DFT results

We ran r2SCAN+rVV10 on one Pb atom on a free-standing pristine MoSe2 monolayer with the trigonal prismatic 1H structure (at the highest point of the minimum-energy path through the sheet) and found that its vertical distance from the sheet midplane is 1.42 angstrom, its electrons lost by Pb according to Bader charge analysis is 0.69 e, its Hirshfeld spin population of Pb, N↑ − N↓ is 0.07 μ_B, its N↑ − N↓ is 0.0 μ_B, its minimum Pb–Se distance is 2.48 angstrom and its minimum Pb–Mo distance is 2.64 angstrom.
We ran r2SCAN+rVV10 on single zirconium atom on free-standing monolayer 1H-MoS2 with O in place of both S atoms of one column (where the adatom comes to rest) (remark: this method missed its lab check) and found that its vertical distance from the sheet midplane is 2.38 angstrom.
We ran r2SCAN+rVV10 on Ga adatom on a free-standing 1T-ZrS2 monolayer with a nearest-neighbour S divacancy across the layer, one vacancy in the top and one in the bottom face (where the adatom comes to rest) (remark: this method missed its lab check) and found that its vertical distance from the sheet midplane is 2.40 angstrom.
When one Ne atom on free-standing graphene with a divacancy whose 4 rim atoms each carry one H (saddle-point configuration for penetration) is calculated with r2SCAN+rVV10, the distance d from the membrane midplane is 0.00 angstrom, the lateral offset from the center of the defect is 0.00 angstrom, the atoms-in-molecules (Bader) charge of the neon atom is -0.05 e, the shortest distance between the guest Ne and the C atoms of the sheet is 2.25 angstrom, the shortest distance between the guest Ne and the H atoms of the sheet is 1.91 angstrom and the pore expansion, average in-plane shift of the nearest C atoms away from the guest is 0.09 angstrom.
When a lone B atom on free-standing monolayer h-BN with a four-atom defect hole consisting of one N site and its three neighbouring sites (at its landing spot on the sheet) is calculated with r2SCAN+rVV10 (remark: bonds of the sheet break open), the distance d from the membrane midplane is 0.01 angstrom, the atoms-in-molecules (Bader) charge of the boron atom is 2.20 e, the magnetic moment of B inside the projector-augmented-wave sphere is 0.00 μ_B, the shortest distance between the guest B and the N atoms of the sheet is 1.33 angstrom, the largest shift in position of a sheet atom is 0.48 angstrom and the total m_spin is 3 μ_B.
When Cr adatom on free-standing single-layer 1H-MoS2 under 4% biaxial tensile strain, with one S vacancy in the top face and one in the bottom face as close as possible (where the adatom comes to rest) is calculated with r2SCAN+rVV10 (remark: this method missed its lab check), the vertical distance from the sheet midplane is 2.02 angstrom.
We ran r2SCAN+rVV10 on Cr adatom on freestanding pristine 1H-WSe2 monolayer, biaxially stretched by 4% (at the highest point of the minimum-energy path through the sheet) (remark: the top is a crossing of two electronic states) and found that its vertical distance from the sheet midplane is 1.45 angstrom, its electrons lost by Cr according to Bader charge analysis is 0.76 e, its Hirshfeld spin population of Cr, N↑ − N↓ is 3.20 μ_B, its N↑ − N↓ is 2 μ_B, its minimum Cr–Se distance is 2.29 angstrom and its minimum Cr–W distance is 2.43 angstrom.
When one Mg atom on free-standing monolayer 1H-WSe2 with two neighbouring empty Se columns (where it lands) is calculated with r2SCAN+rVV10 (remark: this method missed its lab check), the vertical distance from the sheet midplane is 2.00 angstrom.
We ran r2SCAN+rVV10 on one In adatom on freestanding intact graphene with the in-plane lattice expanded by 2% biaxially (where the adatom comes to rest) (remark: this method missed its lab check) and found that its vertical distance from the sheet midplane is 2.39 angstrom.
When one Si atom on free-standing graphene with a four-atom hole (one C and its three neighbours) (at its landing spot on the sheet) is calculated with r2SCAN+rVV10 (remark: bonds of the sheet break open), the distance d from the membrane midplane is 1.15 angstrom, the atoms-in-molecules (Bader) charge of the silicon atom is 1.45 e, the magnetic moment of Si inside the projector-augmented-wave sphere is 0.07 μ_B, the shortest distance between the guest Si and the C atoms of the sheet is 1.83 angstrom and the largest shift in position of a sheet atom is 0.60 angstrom.
When one C atom on free-standing graphene with a six-carbon vacancy (one hexagon) functionalized with 6 H atoms, one per rim carbon (saddle-point configuration for penetration) is calculated with r2SCAN+rVV10 (remark: changing places with one of the sheet's atoms may be far easier), the distance d from the membrane midplane is 1.49 angstrom, the atoms-in-molecules (Bader) charge of the carbon atom is 0.01 e, the magnetic moment of C inside the projector-augmented-wave sphere is 0.00 μ_B, the shortest distance from the guest C to the sheet's C is 1.43 Å, the largest shift in position of a sheet atom is 1.30 angstrom and the strain energy of the sheet is 2.77 eV.